Within DFT-HSE06, Hg2MgAgF8 (P-1, No. 2) is found to have a sizes of the largest moments within atomic spheres (Ag) of 0.62 μB.
Within DFT-HSE06, MgMn2(PO4)2 (C2/c) is found to have a sizes of the largest moments within atomic spheres (Mn) of 4.22 μB.
GaCu2LaSr2O7 (Ima2, No. 46) was studied in DFT-HSE06, where its sizes of the largest moments within atomic spheres (Cu) equals 0.68 μB.
CoMn2Fe3P6O24 (P1, No. 1) was studied in DFT-HSE06, where its sizes of the largest moments within atomic spheres (Fe) equals 4.00 μB, its sizes of the largest moments within atomic spheres (Mn) equals 3.48 μB, its sizes of the largest moments within atomic spheres (Co) equals 3.08 μB and its sizes of the largest moments within atomic spheres (O) equals 0.13 μB.
FeBrCl5 (C2, No. 5) was studied in DFT-HSE06, where its sizes of the largest moments within atomic spheres (Fe) equals 3.59 μB and its sizes of the largest moments within atomic spheres (Cl) equals 0.16 μB.
Rh2MnO6 (P42/mnm, No. 136) was studied in DFT-HSE06, where its sizes of the largest moments within atomic spheres (Mn) equals 2.64 μB, its sizes of the largest moments within atomic spheres (Rh) equals 0.49 μB and its sizes of the largest moments within atomic spheres (O) equals 0.16 μB.
Within DFT-HSE06, OsBa2RbO6 (P21/c, No. 14) is found to have a sizes of the largest moments within atomic spheres (Os) of 0.42 μB.
U2Cs3SCl10 (I4/mmm, No. 139) was studied in DFT-HSE06, where its sizes of the largest moments within atomic spheres (U) equals 1.53 μB and its sizes of the largest moments within atomic spheres (S) equals 0.14 μB.
Within DFT-HSE06, C8H8CuN2O6 (P21/c, No. 14) is found to have a sizes of the largest moments within atomic spheres (Cu) of 0.78 μB.
MnKCl3 (P4/mbm, No. 127) was studied in DFT-HSE06, where its sizes of the largest moments within atomic spheres (Mn) equals 4.48 μB. In the lab, MnKCl3 (α, Pnma) shows an ordered moment of 4.6 μB (for Mn).
NiCa2O4 (I4/mmm, No. 139) was studied in DFT-HSE06, where its sizes of the largest moments within atomic spheres (Ni) equals 0.60 μB and its sizes of the largest moments within atomic spheres (O) equals 0.16 μB.
AcRhTcO6 (P312) was studied in DFT-HSE06, where its sizes of the largest moments within atomic spheres (Tc) equals 0.67 μB.